With r²SCAN, we obtain for Ge on Ga's site next to Zn on Ga's site in wurtzite GaN (P63mc) a lowest energy found relative to the nearest pair (charge 0, 4.5 Å apart) of 0.17 eV. Calculations on Mg on Ga's site next to S on As's site in zinc-blende GaAs (F-43m) with r²SCAN yield a lowest energy found relative to the nearest pair (charge 0, 4.7 Å apart) of 0.60 eV. Calculations on a pair made of a Sr substitutional on Hf and a missing O atom (Sr_Hf–V_O) in monoclinic hafnium oxide with r²SCAN yield a lowest energy found relative to the nearest pair (charge 0, 3.57 Å apart) of 1.00 eV, a lowest energy found relative to the nearest pair (charge 0, 3.73 Å apart) of 1.38 eV, a lowest energy found relative to the nearest pair (charge 0, 3.92 Å apart) of 1.16 eV, a lowest energy found relative to the nearest pair (charge 0, 4.28 Å apart) of 1.33 eV, a lowest energy found relative to the nearest pair (charge 0, 4.52 Å apart) of 1.27 eV and a lowest energy found relative to the nearest pair (charge 0, 4.77 Å apart) of 1.14 eV. With r²SCAN, we obtain for a pair made of a Ga substitutional on Zr and a Sc substitutional on Zr (Ga_Zr–Sc_Zr) in monoclinic zirconia (#14) a lowest energy found relative to the nearest pair (charge -2, 4.56 Å apart) of 0.01 eV. With r²SCAN, we obtain for Hf on Al's site next to S on N's site in wurtzite AlN (P63mc) a lowest energy found relative to the nearest pair (charge +2, 3.08 Å apart) of -0.52 eV, a lowest energy found relative to the nearest pair (charge +2, 3.64 Å apart) of -0.42 eV and a lowest energy found relative to the nearest pair (charge +2, 4.37 Å apart) of -0.29 eV. With r²SCAN, we obtain for a pair made of a C substitutional on P and a Se substitutional on P (C_P–Se_P) in indium phosphide a lowest energy found relative to the nearest pair (charge 0, 5.91 Å apart) of 0.09 eV. Calculations on a pair made of a F substitutional on O and a S substitutional on O (F_O–S_O) in zinc oxide with r²SCAN yield a lowest energy found relative to the nearest pair (charge +1, 4.56 Å apart) of 0.02 eV. With r²SCAN, we obtain for a pair made of a Sc substitutional on Si and a Si antisite on the C site (Sc_Si–Si_C) in 4H-silicon carbide a lowest energy found relative to the nearest pair (charge -1, 3.15 Å apart) of -1.02 eV, a lowest energy found relative to the nearest pair (charge -1, 3.61 Å apart) of -0.45 eV and a lowest energy found relative to the nearest pair (charge -1, 4.4 Å apart) of -0.22 eV. With r²SCAN, we obtain for a pair made of a Ga substitutional on Al and a N substitutional on O (Ga_Al–N_O) in α-alumina (#167) a lowest energy found relative to the nearest pair (charge -1, 3.22 Å apart) of 0.31 eV, a lowest energy found relative to the nearest pair (charge -1, 3.43 Å apart) of 0.30 eV, a lowest energy found relative to the nearest pair (charge -1, 3.56 Å apart) of 0.34 eV, a lowest energy found relative to the nearest pair (charge -1, 3.86 Å apart) of 0.37 eV, a lowest energy found relative to the nearest pair (charge -1, 4.16 Å apart) of 0.36 eV and a lowest energy found relative to the nearest pair (charge -1, 4.33 Å apart) of 0.35 eV. With r²SCAN, we obtain for a pair made of a C substitutional on N and a Mg substitutional on Si (C_N–Mg_Si) in β-silicon nitride (#176) (remark: C_N–Mg_Si can rearrange into a lower defect) a lowest energy found relative to the nearest pair (charge -3, 3.11 Å apart) of -1.23 eV, a lowest energy found relative to the nearest pair (charge -3, 3.3 Å apart) of -1.23 eV, a lowest energy found relative to the nearest pair (charge -3, 3.38 Å apart) of -1.17 eV and a lowest energy found relative to the nearest pair (charge -3, 3.58 Å apart) of -1.16 eV. With r²SCAN, we obtain for a pair made of a Zr substitutional on Y and a missing O atom (Zr_Y–V_O) in C-type yttrium oxide a lowest energy found relative to the nearest pair (charge +3, 4.0 Å apart) of 0.06 eV, a lowest energy found relative to the nearest pair (charge +3, 4.22 Å apart) of -0.01 eV, a lowest energy found relative to the nearest pair (charge +3, 4.47 Å apart) of -0.08 eV, a lowest energy found relative to the nearest pair (charge +3, 4.49 Å apart) of -0.08 eV, a lowest energy found relative to the nearest pair (charge +3, 4.5 Å apart) of 0.03 eV and a lowest energy found relative to the nearest pair (charge +3, 4.51 Å apart) of 0.03 eV. Calculations on a pair made of a Ga substitutional on Si and a P substitutional on Ge (Ga_Si–P_Ge) in zinc blende Si₀.₅Ge₀.₅ (ordered alloy structure) with r²SCAN yield a lowest energy found relative to the nearest pair (charge 0, 4.6 Å apart) of 0.44 eV.